Simulation summary

rhombohedral VAl$_3$O$_6$ (space group R3), Cd$_{V}$ defect, 1 in every 4 substituted by vdW-DF-C09 (remark: doubtful: it includes the strain energy of another functional's geometry) → substitution energy 2.6 eV
4H-elemental silver, In$_{Ag}$ defect (site 1 of 2), 1 in every 36 substituted by DFT (LDA) (remark: doubtful) → substitution energy -0.6 eV
hexagonal InGa$_2$N$_3$ (space group P6$_3$mc), Mg$_{Ga}$ defect (site 2 of 2), 1 in every 12 substituted by SevenNet-l3i5+D3(BJ) (machine-learned potential) → substitution energy 0.0 eV
zinc-blende InP (space group F-43m), As substituting for P, 1 in 16 by DFT-PBE → substitution energy 0.0 eV
rhombohedral CaB$_3$C$_3$ (space group R3m), Ce$_{Ca}$ defect, 1 in every 4 substituted by DFT (r2SCAN) → substitution energy -1.2 eV
tetragonal MnZnS$_2$ (space group P4/mmm), Fe$_{Mn}$ defect, 1 in every 8 substituted by DFT-PBEsol → substitution energy 0.7 eV
cubic Ba$_2$ZnMoO$_6$ (space group Fm-3m), N$_{O}$ defect, 1 in every 24 substituted by DFT-PBEsol → substitution energy 4.7 eV
trigonal ordered HfS$_{0.5}$Se$_{1.5}$ (space group P3m1), As$_{S}$ defect, 1 in every 4 substituted by SevenNet-l3i5+D3(BJ) (machine-learned potential) → substitution energy 2.4 eV
cubic WOs$_2$Al (space group Fm-3m), Pb$_{Al}$ defect, 1 in every 8 substituted by DFT-PBE → substitution energy 4.7 eV
orthorhombic ordered Ge$_{0.5}$Si$_{0.5}$O$_2$ (space group Cmmm), In$_{Si}$ defect, 1 in every 4 substituted by r2SCAN+rVV10 (remark: doubtful: it includes the strain energy of another functional's geometry) → substitution energy 6.4 eV
Mg3ZnO4 (space group Pmm2), F substituting for O (site 4 of 4), 1 in 16 by SCAN (remark: doubtful: it includes the strain energy of another functional's geometry) → substitution energy 1.1 eV
rhombohedral ordered In$_{0.5}$Ga$_{0.5}$AlO$_3$ (space group R3), Pb$_{Al}$ defect (site 2 of 2), 1 in every 8 substituted by DFT (r2SCAN) (remark: doubtful: it includes the strain energy of another functional's geometry) → substitution energy 7.4 eV